* Zn2WO5 (No. 12), spin-unpolarized: r²SCAN calculated energy band gap 3.57 eV
* La2V5Sb3 (No. 166): r2SCAN+rVV10 density 6.70 g/cm³, energy above the lowest-energy combination of other phases 56 meV/atom, cohesive energy of the solid 4.82 eV atom⁻¹, density of states at the Fermi energy 0.39 per eV per atom
* Mo3As5 (No. 6): r2SCAN+rVV10 total magnetic moment per atom 0.00 Bohr magnetons per atom
* C15 TiCo2 (No. 227): PBEsol+DMFT at 600 K with a fixed double counting, paramagnetic Eg (DMFT, paramagnetic) 0.0 eV, DMFT mass renormalization 1.42, DMFT electronic specific heat coefficient per formula unit 16.6 mJ/(mol K²), highest DMFT-calculated instantaneous local moment along the quantization axis 1.64 μ_B, DMFT long-time local moment along one axis in the paramagnetic state, maximum over sites 0.27 μ_B
* Sn3GeTe4 (No. 166): r2SCAN+rVV10 volume per atom 31.2 Å³ per atom
* Fe2PdAg (P4/nmm), compare: mixture: BEEF-vdW against the same mixture relaxed again BEEF-vdW energy relative to the mixture of competing phases 2 meV/atom
* CaI2 (P42/mnm): HSE calculated direct gap Eg^dir 4.42 eV
* Rb10MoAs14O2S2I2 (No. 1): r²SCAN total magnetic moment per atom 0.00 Bohr magnetons per atom
* HgCd2 (No. 139): r²SCAN shear elastic modulus 13 GPa, E 35 GPa
* CuFeTeS (No. 156): r²SCAN largest site-resolved magnetic moment 3.28 μ_B, net magnetization 0.00 T, absolute value of the spin polarization at EF 0.00 %, energy change from FM to the most stable non-FM ordering -155 meV per magnetic atom
* Ti2GeO2 (No. 194): r²SCAN calculated energy band gap 0.00 eV
* Ni2Pd2Cu (No. 139): r²SCAN volume per atom 12.6 Å³ per atom